methylated amorphous SiO₂ as a model for SiOCH, with 2.8 Si–CH₃ nm⁻² and 1.4 OH nm⁻², reaction O-H* + Ru(tmm)(CO)3 → O-Ru(CO)3(tmm·H)* (Ru(tmm)(CO)3 = tricarbonyl(trimethylenemethane)ruthenium) at a full inhibitor layer of bis(dimethylamino)dimethylsilane (bound by SiMe2(NMe2)2 + H* → SiC4H12N* + C2H7N; 0.7 per nm²), 1.45 nm² cell, gas at 10 Pa by transition-state theory on rev-vdW-DF2//r²SCAN+rVV10 (remark: not checked against measurements; one patch of a glass that a learned potential made; the product can fall back, so it assumes a further step that takes 1 s; the slab may have a lower form; with estimated vibrations) => log10 of the net turnover frequency in s⁻¹ at 150 °C, neglecting competing reactions -21.0, log10 of the net turnover frequency in s⁻¹ at 250 °C, neglecting competing reactions -19.6, log10 of the net turnover frequency in s⁻¹ at 350 °C, neglecting competing reactions -18.7